When cubic YB12(111) surface (space group Fm-3m) is calculated with r2SCAN meta-GGA, the surface energy is 3.05 J/m2.

We ran r2SCAN meta-GGA on the point defect B(i) in orthorhombic BaSiO3 (space group P2_12_12_1) and found that its relaxation volume of one B interstitial is 25.1 Å3 and its change in the cell's net magnetic moment due to a single boron interstitial is 1 μ_B.

When the point defect O(i) in orthorhombic Co3Pt5 (space group Cmmm) is calculated with r2SCAN meta-GGA, the single-atom oxygen binding energy in the host is -0.51 eV, the relaxation volume of one O interstitial is 11.2 Å3 and the change in the cell's net magnetic moment due to a single oxygen interstitial is -0.12 μ_B.

We ran r2SCAN meta-GGA on tetragonal ThPb(001) surface (space group I4_1/amd) and found that its work function Φ is 3.38 eV.